Simulation summary

Formula, Symmetry, System, Theory, net magnetization [Bohr magnetons per atom]
IrLi3N, Pm-3m, -, LDA, 0.2
Li2MgMnPd4, "R-3m, #166", -1.2% biaxial strain parallel to (0001), PBEsol, 0.6
CrPtTe4, P2/m, -, rev-vdW-DF2, 0.5
Na2NiCl4, "I4_1/amd, #141", ↑↓↑↓ spin stacking of (001) planes, r2SCAN, 0.0
CdFeTe2, P-4m2, +2% biaxial strain in the (001) plane, PBE, 0.0
Ba5Eu2Pd13, "P-3m1, #164", -, PBE+U, 0.7
BaVS3, "P6_3/mmc, #194", -, LDA, 0.1
MnFeTi4O8, "F-43m, #216", -, PBE, 0.4